Formula	Space group	Case	Method	Remark	Result
Mg4P6ON12	I-43m	-	r²SCAN	-	mean longitudinal polar phonon 100 meV
Lu6RuO12	R-3	evaluated at temperature T = 300 K	r²SCAN	metallic, and in good metals electrons carry most of the heat; the lattice part leaves out scattering by electrons, so may be too high	lattice thermal conductivity within one 100 nm grain (a) 2.0 W/(m K); lattice thermal conductivity within one 100 nm grain (b) 2.0 W/(m K); lattice thermal conductivity within one 100 nm grain (c) 2.4 W/(m K)